Calculated properties

BaCu2O4 in P4/mnc; a learned potential, on slabs that it relaxed and DFT didn't; ⟨γ⟩_Wulff (MLIP-relaxed slabs, not DFT-relaxed): 0.67 J m⁻²; percentage area of the dominant form in the equilibrium habit, from slabs optimised with a machine-learned interatomic potential and not DFT: 81 %; equilibrium crystal shape (ECS) flatness (slabs relaxed by ML potential, not DFT): 1; elongation of the Wulff polyhedron based on surface slabs relaxed by a machine-learned force field instead of DFT: 2.69; Wulff shape sphericity (MLIP-relaxed slabs, no DFT relaxation): 0.77
Al2V4O13 in C2/m; a learned potential, on slabs that it relaxed and DFT didn't; ⟨γ⟩_Wulff (MLIP-relaxed slabs, not DFT-relaxed): 0.44 J m⁻²; percentage area of the dominant form in the equilibrium habit, from slabs optimised with a machine-learned interatomic potential and not DFT: 60 %; equilibrium crystal shape (ECS) flatness (slabs relaxed by ML potential, not DFT): 2.54; elongation of the Wulff polyhedron based on surface slabs relaxed by a machine-learned force field instead of DFT: 1.29; Wulff shape sphericity (MLIP-relaxed slabs, no DFT relaxation): 0.72
SSeZr₄ in P4mm; a learned potential, on slabs that it relaxed and DFT didn't; ⟨γ⟩_Wulff (MLIP-relaxed slabs, not DFT-relaxed): 0.94 J m⁻²; percentage area of the dominant form in the equilibrium habit, from slabs optimised with a machine-learned interatomic potential and not DFT: 58 %; equilibrium crystal shape (ECS) flatness (slabs relaxed by ML potential, not DFT): 2.68; elongation of the Wulff polyhedron based on surface slabs relaxed by a machine-learned force field instead of DFT: 1; Wulff shape sphericity (MLIP-relaxed slabs, no DFT relaxation): 0.74
CsMgMnO₆Sb in P1̄; a learned potential, on slabs that it relaxed and DFT didn't; ⟨γ⟩_Wulff (MLIP-relaxed slabs, not DFT-relaxed): 0.77 J m⁻²; percentage area of the dominant form in the equilibrium habit, from slabs optimised with a machine-learned interatomic potential and not DFT: 23 %; equilibrium crystal shape (ECS) flatness (slabs relaxed by ML potential, not DFT): 1.01; elongation of the Wulff polyhedron based on surface slabs relaxed by a machine-learned force field instead of DFT: 1.58; Wulff shape sphericity (MLIP-relaxed slabs, no DFT relaxation): 0.90